Calculated properties

Li6NBr3 (I4/m) (-4.5% uniaxial strain along [100], other dimensions held) was studied in PBE (remark: doubtful), where its hole conductivity effective mass (directional harmonic mean) equals 2.193 mₑ. Within PBEsol, InAlAs2 (F-43m) is found to have a hole conductivity effective mass (directional harmonic mean) of 0.117 mₑ. eitelite MgNa2C2O6 (at 2.5 GPa) was studied in r2SCAN (remark: doubtful), where its hole conductivity effective mass (directional harmonic mean) equals 6.306 mₑ. zircon VLuO4 (+3% uniaxial strain along [001]) was studied in r2SCAN, where its hole conductivity effective mass (directional harmonic mean) equals 4.987 mₑ, its strain-induced change in total energy equals 8.808 meV per atom and its σ (uniaxial, tension positive) equals 7.122 GPa. Within PBE, GaAlIn2S6 (R3) is found to have a hole conductivity effective mass (directional harmonic mean) of 0.661 mₑ. Cd3ZnSe4 (P3m1) (-2.25% biaxial strain in the (0001) plane) was studied in PBE, where its hole conductivity effective mass (directional harmonic mean) equals 0.211 mₑ, its strain-induced change in total energy equals 7.200 meV per atom and its mean biaxial stress (tension positive) equals -1.866 GPa. Within PBEsol, ZnCd2MgSe4 (P3m1) is found to have a hole conductivity effective mass (directional harmonic mean) of 0.260 mₑ. Within PBEsol, GaAlIn2O6 (Cm) (+1.5% biaxial strain in the (001) plane) (remark: doubtful) is found to have a hole conductivity effective mass (directional harmonic mean) of 4.934 mₑ. Within r2SCAN, Cd5PbS2Se4 (Cm) (remark: doubtful) is found to have a hole conductivity effective mass (directional harmonic mean) of 0.959 mₑ. GaInSc2O6 (P-6m2) was studied in PBEsol, where its hole conductivity effective mass (directional harmonic mean) equals 1.176 mₑ. Within r2SCAN, Ti2CaSrO6 (I-42m) (-3.6% biaxial strain in the (001) plane, other dimensions held) is found to have a hole conductivity effective mass (directional harmonic mean) of 0.954 mₑ, a strain-induced change in total energy of 41.98 meV per atom and a mean biaxial stress (tension positive) of -17.57 GPa. Within PBEsol, Mg5S2Se2Te (Imm2) (remark: doubtful) is found to have a hole conductivity effective mass (directional harmonic mean) of 0.535 mₑ. Within r2SCAN+rVV10, BN (Fmm2) is found to have a hole conductivity effective mass (directional harmonic mean) of 0.929 mₑ. Within LDA, Cs2PdF6 (Fm-3m) is found to have a hole conductivity effective mass (directional harmonic mean) of 3.685 mₑ. Within LDA, W2ZnCdO8 (P2) (-3% uniaxial strain along [010]) (remark: doubtful) is found to have a hole conductivity effective mass (directional harmonic mean) of 1.053 mₑ. MnCl2 (C2/m) (-3% biaxial strain in the (001) plane) was studied in rev-vdW-DF2 (remark: doubtful), where its hole conductivity effective mass (directional harmonic mean) equals 1.667 mₑ. Mg2SSe (P4/mmm) (-1.5% uniaxial strain along [110]) was studied in PBE, where its hole conductivity effective mass (directional harmonic mean) equals 0.404 mₑ, its strain-induced change in total energy equals 1.744 meV per atom and its σ (uniaxial, tension positive) equals -1.848 GPa. Within GLLB-SC, VTa3O10 (Pm) (remark: doubtful) is found to have a hole conductivity effective mass (directional harmonic mean) of 3.702 mₑ. Within PBEsol, an isolated sheet of PbSb2Te4 is found to have a hole conductivity effective mass (directional harmonic mean) of 0.247 mₑ. Within LDA, Zr2SrBaO6 (P4/mmm) (+2.4% biaxial strain in the (001) plane) (remark: doubtful) is found to have a hole conductivity effective mass (directional harmonic mean) of 1.264 mₑ. thortveitite-type In2Ge2O7 (C2/m) (+1.8% shear strain between [100] and [010]) was studied in PBE, where its hole conductivity effective mass (directional harmonic mean) equals 1.309 mₑ. Within PBEsol, Ti2ZrSnO8 (I-4) (+1.2% uniaxial strain along [001]) is found to have a hole conductivity effective mass (directional harmonic mean) of 2.916 mₑ, a strain-induced change in total energy of 0.842 meV per atom and a σ (uniaxial, tension positive) of 2.425 GPa. VAgK2S4 (Fddd) was studied in r2SCAN, where its hole conductivity effective mass (directional harmonic mean) equals 1.239 mₑ. ZrPbO3 (P4mm) (+1% biaxial strain in the (001) plane) was studied in rev-vdW-DF2, where its hole conductivity effective mass (directional harmonic mean) equals 0.571 mₑ. Hg2BrI (I4mm) (+3% biaxial strain in the (110) plane) was studied in r2SCAN, where its hole conductivity effective mass (directional harmonic mean) equals 1.107 mₑ, its strain-induced change in total energy equals 10.72 meV per atom and its mean biaxial stress (tension positive) equals 1.500 GPa. Sn3Ge5Se7Te (Pm) (+5.4% shear strain between [100] and [010]) was studied in LDA (remark: doubtful: the gap is so narrow that the bands may be inverted), where its hole conductivity effective mass (directional harmonic mean) equals 0.282 mₑ. SiO2 (P6222) (+1.5% biaxial strain in the (10-10) plane, other dimensions held) was studied in SCAN (remark: doubtful), where its hole conductivity effective mass (directional harmonic mean) equals 2.758 mₑ. Within rSCAN, GeSi7 (Amm2) (-1% biaxial strain in the (100) plane) is found to have a hole conductivity effective mass (directional harmonic mean) of 0.210 mₑ. Within PBEsol, Zn5Se4Te (I-4m2) (+1.5% shear strain between [110] and [001]) is found to have a hole conductivity effective mass (directional harmonic mean) of 0.217 mₑ, a strain-induced change in total energy of 0.620 meV per atom and a σ_shear of 0.558 GPa. Within PBE+D3(BJ), WSSe (P-3m1) (-1% uniaxial strain along [11-20]) is found to have a hole conductivity effective mass (directional harmonic mean) of 0.765 mₑ, a strain-induced change in total energy of 1.348 meV per atom and a σ (uniaxial, tension positive) of -2.255 GPa. Within TPSS, SnZrPb2O6 (P4/mmm) (at 16 GPa) is found to have a hole conductivity effective mass (directional harmonic mean) of 0.446 mₑ. GeBi4Te7 (P-3m1) (+3.6% uniaxial strain along [11-20], other dimensions held) was studied in rev-vdW-DF2, where its hole conductivity effective mass (directional harmonic mean) equals 0.110 mₑ, its strain-induced change in total energy equals 8.942 meV per atom and its σ (uniaxial, tension positive) equals 2.359 GPa.